Computed values

According to r2SCAN with HSE06 band edges, a nitrogen substitutional on oxygen in tetragonal aluminum vanadate [I-4] (at the chemical potential limit most favorable to the defect) has a formation energy with Fermi level at valence band top (charge +1) of 3.41 eV, a formation energy with Fermi level at valence band top (charge 0) of 4.67 eV and a formation energy with Fermi level at valence band top (charge -1) of 7.62 eV.

At the DD-RSH-CAM level, a phosphorus substitutional on aluminum in wurtzite aluminum nitride [P6_3mc] (remark: further charges may be stable) shows a transition level above valence band (+2/0) of 4.73 eV, a transition level below conduction band (+2/0) of 1.74 eV, a transition level above valence band (0/-2) of 5.40 eV, a transition level below conduction band (0/-2) of 1.07 eV, a transition level above valence band (-2/-4) of 6.20 eV and a transition level below conduction band (-2/-4) of 0.27 eV.